First-principles data

crystal	case	functional	result
[Cd(C2H3O2)2(H2O)3] species in an aqueous medium	distorted octahedral, singlet, ligand bound by 3 carboxyl O; ligand, in any protonation state: acetate	B3LYP-D4/C-PCM with no outer waters	O-H bond distance (most positive H) 0.971 angstrom; E_ZPE 454.1 kJ/mol; Cd coordination number 6
aqueous [Ru(H2PO4)(OH)3(H2O)2]	octahedral, triplet, ligand bound by 1 phosphoryl O, protonated at phosphoryl O ×2; ligand, in any protonation state: phosphate	B3LYP-D4/C-PCM with no outer waters	O-H bond distance (most positive H) 0.973 angstrom; E_ZPE 343.2 kJ/mol; Ru coordination number 6
[Hf(C10H14N2O8)(H2O)2]²⁺ complex in water	square antiprismatic, singlet, ligand bound by 2 amine N and 4 carboxyl O, protonated at carboxyl O ×2; ligand, in any protonation state: ethylenediaminetetraacetate	B3LYP-D4/C-PCM with no outer waters	O-H bond distance (most positive H) 0.980 angstrom; E_ZPE 824.3 kJ/mol; Hf coordination number 8
[Ce(C6H4O2)2(OH)(H2O)]²⁻ in aqueous solution	roughly trigonal prismatic, doublet, ligand bound by 4 phenolic O; ligand, in any protonation state: catecholate	B3LYP-D4/C-PCM with no outer waters	O-H bond distance (most positive H) 0.969 angstrom; E_ZPE 535.6 kJ/mol; Ce coordination number 6
aqueous species As(C3H3O4)2(OH)4⁻	octahedral, singlet, ligand bound by 2 carboxyl O, protonated at carboxyl O ×2; ligand, in any protonation state: malonate	B3LYP-D4/C-PCM with no outer waters	O-H bond distance (most positive H) 0.978 angstrom; E_ZPE 500.6 kJ/mol; As coordination number 6
aqueous species La(SO4)2(H2O)7⁻	capped square antiprismatic, singlet, ligand bound by 2 sulfuryl O; ligand, in any protonation state: sulfate	B3LYP-D4/C-PCM with no outer waters	O-H bond distance (most positive H) 0.970 angstrom; E_ZPE 536.2 kJ/mol; La coordination number 9
aqueous [GaBr2(H2O)4]⁺	octahedral, singlet	B3LYP-D4/C-PCM with no outer waters	O-H bond distance (most positive H) 0.974 angstrom; E_ZPE 266.8 kJ/mol; Ga coordination number 6
[Ga(C6H8N3O2)(H2O)3]²⁺ complex in water	octahedral, singlet, ligand bound by 1 amine N, 1 carboxyl O and 1 ring N, protonated at ring N; ligand, in any protonation state: L-histidinate	B3LYP-D4/C-PCM with no outer waters	O-H bond distance (most positive H) 0.974 angstrom; E_ZPE 603.2 kJ/mol; Ga coordination number 6
aqueous species Cu(CN)2(H2O)⁻	T-shaped, singlet, ligand bound by 2 C; ligand, in any protonation state: cyanide	B3LYP-D4/C-PCM with no outer waters	O-H bond distance (most positive H) 0.970 angstrom; E_ZPE 99.2 kJ/mol; Cu coordination number 3
aqueous species Ge(H2PO4)2(OH)3⁻	trigonal bipyramidal, singlet, ligand bound by 2 phosphoryl O, protonated at phosphoryl O ×4; ligand, in any protonation state: phosphate	B3LYP-D4/C-PCM with no outer waters	O-H bond distance (most positive H) 0.973 angstrom; E_ZPE 316.0 kJ/mol; Ge coordination number 5
[Ba(C10H12N2O8)(H2O)2]²⁻ in aqueous solution	roughly dodecahedral, singlet, ligand bound by 2 amine N and 4 carboxyl O; ligand, in any protonation state: ethylenediaminetetraacetate	B3LYP-D4/C-PCM with no outer waters	O-H bond distance (most positive H) 0.970 angstrom; E_ZPE 737.6 kJ/mol; Ba coordination number 8
[TeO2(C6H4O2)(OH)2]²⁻ in aqueous solution	octahedral, singlet, ligand bound by 2 phenolic O; ligand, in any protonation state: catecholate	B3LYP-D4/C-PCM with no outer waters	O-H bond distance (most positive H) 0.972 angstrom; E_ZPE 309.7 kJ/mol; Te coordination number 6